Formula, System, Functional, Remark, "Solute binding energy at the most stable site relative to a substitutional site in bulk NiSi, negative if bound [eV]"
boron substituted on an Si site at the coincidence interface of Pnma NiSi(010) with Ta-terminated TaN(0001) in the WC structure, "one impurity atom per 1.42 nm², near-coincidence match of 5:19 surface cells, in-plane rotation 7.4°, misfit accommodated by straining TaN 3.5% and -3%", GGA-PBEsol, "not checked against measurements; an idealized interface, with no sites tried inside the TaN; the solute relaxes over 1 Å off that site", -0.66